crystal, symmetry, theory, net magnetic moment [μB/atom]
tetragonal HCl, P4/nmm, r2SCAN+D4, 0.0
Au3TlSi, P4/nmm, r²SCAN, 0.0
PdSbTe, P213, PBEsol, 0.0
Li2Ti6O13, C2/m, r2SCAN+rVV10, 0.0
trigonal ZrTi₂S₆, P3̄1m, r²SCAN, 0.0
monoclinic Na₃LiBe₂F₈, C2/c, PBEsol, 0.0
Y7Pt3, P63mc, r²SCAN, 0.3
Li2In3, P-3m1, r²SCAN, 0.0
GeAs, R3m, optB86b-vdW, 0.0
cubic NaHg, I2₁3, r²SCAN, 0.0
monoclinic Na₃Y₄Ir₂I₆, Pm, r2SCAN+rVV10, 0.0
tetragonal Th₂GeON, I4̄m2, r²SCAN, 0.0
BeZrN2, P3m1, r²SCAN, 0.0
monoclinic Ca₂(CN₂)F₂, C2/m, HSE06, 0.0
rhombohedral YSiTe₃, R3̄, optB86b-vdW, 0.0
triclinic BiHgSn₂F₄, P1̄, r²SCAN, 0.0